Within HISS+SOC, the Ir2ZnAl (110) surface [Fm-3m, no. 225] (t_film = 12.7 Å) (remark: doubtful) is found to have a D(E) averaged from about 0.2 eV below to about 0.2 eV above E_F of 0.276 states/eV per atom.

Within r2SCAN meta-GGA, the SrNiCuSi (11-20) surface [R3m, no. 160] (t_film = 10.1 Å) is found to have a D(E) averaged from about 0.2 eV below to about 0.2 eV above E_F of 0.591 states/eV per atom.

The (001) surface of HfPdAu2 [Pmmn] (15.0 Å film) was studied in GGA-PBEsol, where its D(E) averaged from about 0.2 eV below to about 0.2 eV above E_F equals 0.549 states/eV per atom.

The (001) surface of Zr6C2N [P42/mnm] (10.0 Å film) was studied in HISS, where its D(E) averaged from about 0.2 eV below to about 0.2 eV above E_F equals 0.542 states/eV per atom.

NiCu2Al2 [Cm, no. 8] was studied in WC, where its D(E) averaged from about 0.2 eV below to about 0.2 eV above E_F equals 0.276 states/eV per atom.

Within r2SCAN meta-GGA, the ScHfIr2 (110) surface [P4/mmm, no. 123] (t_film = 6.6 Å) is found to have a D(E) averaged from about 0.2 eV below to about 0.2 eV above E_F of 0.596 states/eV per atom.

Within HSE06 hybrid DFT, Sc3Ru2Ir [P4/mmm, no. 123] is found to have a D(E) averaged from about 0.2 eV below to about 0.2 eV above E_F of 0.360 states/eV per atom.

La2NBi [P4/nmm, no. 129] was studied in r2SCAN meta-GGA, where its D(E) averaged from about 0.2 eV below to about 0.2 eV above E_F equals 0.080 states/eV per atom.